Simulation summary

When an In atom (bonded to 5 O at 2.02 to 2.35 Å) in InGaZnO4 (amorphous, low density, 5.24 g/cm³) (defect-free, quenched sample 5) is calculated with HSE06 on r2SCAN geometries (remark: such values missed their lab check, which had only other elements; a learned potential made the glass), the ¹¹⁵In C_Q is 247 MHz.